{"compound": "a free-standing (001) film of 6 cation layers cut from polar orthorhombic (Pca21) Hf0.5Zr0.5O2", "system": "polar axis c, Hf and Zr in alternate planes, 1×2 cell, with 2 × (OH⁻ added on the positive face and H⁺ added on the negative face), doped with 1 Si for Hf per 53 Å² cell, dopants in the outermost cation layer at the polarization's positive face", "method": "LDA on r2SCAN+rVV10 geometries", "remark": "the same calculation in r2SCAN+rVV10 missed its lab check; the doped film is only metastable with the dopants in the middle", "silicon segregation energy ΔE_seg (zero at the film center, negative = more stable) [eV per Si]": -1.347}